Simulation summary

PBE+D3(BJ) gives GeMoP$_{2}$F$_{4}$ (Amm2, #38) a ΔH$_{f}$ of -1.19 eV/atom.
r2SCAN gives Mn$_{2}$Ni$_{4}$PbGa (R$\bar{3}$m, #166) (remark: doubtful: it includes the strain energy of another functional's geometry) a ΔH$_{f}$ of -0.18 eV/atom.